Simulation summary

Mg at the (10-13)[1-210] symmetric tilt grain boundary in hcp Ru (substituting for Ru 2.3 Å from the boundary plane, one solute atom per 0.67 nm²) was studied in r²SCAN (remark: this method missed its lab check), where its segregation energy from a substitutional site in bulk Ru (negative if bound) equals -0.31 eV.
diffusion of the interstitial C along the coincidence interface of NiAl(110) with Si-terminated 3C-SiC(111) (10:14 lattice match, 10.9° rotation, strains of 1.4% and -0.6% in SiC) was studied in RPBE (remark: the same calculation in r2SCAN missed its lab check; an idealized interface), where its migration barrier (along [001]) equals 1.98 eV, its migration barrier (along [1-10]) equals 1.69 eV, its migration barrier in the easiest direction minus the bulk's equals 1.29 eV and its migration barrier in the easiest direction minus the bulk's, plus the segregation energy equals -0.68 eV.
Within r2SCAN+rVV10, Ni on P's site in free-standing monolayer phosphorene is found to have a most stable charge with Fermi level in mid gap of 0.00 e.
Within rev-vdW-DF2, the band of the antisymmetric N-H stretch of NH2 bonded to Hf (2 modes per cell) at the reacting site after the step N-Hf(NH2)(NMe2)2* + NH3 → N-Hf(NH2)2(NMe2)* + HNMe2 (earlier: Hf(NMe2)4 binds at N-H and loses NMe2 as HNMe2, then NH3 replaces the grafted group's NMe2 with NH2, releasing HNMe2) on β-Si3N4(0001) with 6.0 NH2/nm² and 6.0 NH/nm² (1.5 nm² per periodic cell) (remark: such values missed their lab check in r2SCAN+rVV10; the product may have lower forms) is found to have a harmonic wavenumber (intensity-weighted mean) of 3482 cm-1.
Within r²SCAN, an In atom (bonded to 5 O and 1 H; to 6 O without the defect; 2.07 Å from the defect) at an O vacancy holding one H (charge -1; as H on metal; the missing O was bonded to 3 In; nearest metals In at 2.1 Å, In at 2.2 Å, In at 2.3 Å, Zn at 3.1 Å and Zn at 3.2 Å) in amorphous In-Zn oxide (In:Zn = 1:1) (remark: not checked against measurements; a learned potential made the glass; it may ionize in a larger cell; metals trap two of the electrons, and in HSE06 such forms are almost never as stable as charge +1; without the cell's charged background, about 0.2 eV higher per unit of positive charge; with the core hole its sign may differ) is found to have an initial-state In 1s binding-energy shift (relative to its element's mean in the defect-free film) of 0.15 eV and an initial-state In 1s binding-energy shift (relative to the same atom without the defect) of 0.32 eV.
A gain peak (mostly the C-C stretch of CH bonded to two C and Hf) in the infrared difference spectrum (after less before, reacting groups only, field normal to the surface, 20 cm-1 line width) of the step Si-H* + Hf(MeCp)2Me(OMe) → Si-Hf(MeCp)2(OMe)* + CH4 on H–Si(100)(2×1) with one Si–H bond per dimer atom (1.2 nm² per periodic cell) was studied in r2SCAN+rVV10 (remark: the product may have lower forms), where its harmonic wavenumber equals 1523 cm-1.
CoH(PF3)4(a) → CoH(PF3)3(a) + PF3(a), CoSi2(110), Co/Si termination was studied in harmonic transition-state theory on rev-vdW-DF2 (remark: this method missed its lab check on barriers), where its log10 of the forward rate constant in s⁻¹ (200 °C) equals -1.0, its log10 of the forward rate constant in s⁻¹ (300 °C) equals 1.7, its log10 of the forward rate constant in s⁻¹ (400 °C) equals 3.5, its log10 of the backward rate constant in s⁻¹ (300 °C, per site at unit coverages) equals -17.9 and its log10 of the reaction probability per collision from the gas (300 °C) equals -11.6.
Within r2SCAN+rVV10, a neutral P atom on C's site in H-covered diamond(111) (0.88 nm² cell) (remark: a carrier lies partly on the slab's underside; charges from the smooth valence density) is found to have a Bader charge of the P atom (in the top atomic layer) of 1.84 e and a Bader charge of the P atom (in the top atomic layer, without that site's H) of 1.61 e.
Within r2SCAN+rVV10, monoclinic P21/c Hf0.5Zr0.5O2 with 12.5% cation-site Pr doping and 3.12% of O sites vacant for charge compensation (fully relaxed, single Hf14Zr14Pr4O62 SQS) is found to have a mean Born effective charge of Pr of 4.14 e, a mean Born effective charge of Hf of 5.13 e, a mean Born effective charge of Zr of 5.19 e and a mean Born effective charge of O of -2.60 e.
Within r2SCAN+rVV10, the reaction O-H* + Cu(dmap)2 → O-Cu(dmap)* + Hdmap (first ligand exchange; dmap = 1-dimethylamino-2-propoxo) on hydroxylated α-Al2O3 substrate, (0001) face, bridging OH site density 15.3 nm⁻² (in-plane supercell area 1.37 nm²) is found to have a length of the new Cu-O bond in the product of 1.93 Å.
atomic P adlayer on Rh(100) (slab cell with a surface area of 1.16 nm²) was studied in rev-vdW-DF2, where its work function (6.0 per nm²) equals 5.28 eV, its mean Bader charge per adsorbate (6.0 per nm²) equals 0.11 e, its work function (7.7 per nm²) equals 5.29 eV, its mean Bader charge per adsorbate (7.7 per nm²) equals 0.13 e, its work function (8.6 per nm²) equals 5.34 eV and its mean Bader charge per adsorbate (8.6 per nm²) equals 0.14 e.
Within PBEsol ΔSCF on r2SCAN+rVV10 geometries, a Ta atom (in Cl3Ta; bonded to 3 Cl, and to 3 O of the surface) of the adsorbed product of the step O-H* + O-TaCl4* → (O)2TaCl3* + HCl (earlier: TaCl5 binds at O-H and loses Cl as HCl) on amorphous Ta2O5 with 4.7 OH per nm² (coverage 0.79 per nm²) (remark: its lab check passed, but had no case like this; one small patch, and a learned potential made the glass; the surface is metastable, as it has a lower form; its calibration, in a metal, may not carry over; the product may have lower forms; less sure for a transition metal in a compound) is found to have a core-level Ta 4f7/2 binding energy (from the vacuum level of the adsorbate-free surface, calibrated to one measured line) of 30.07 eV.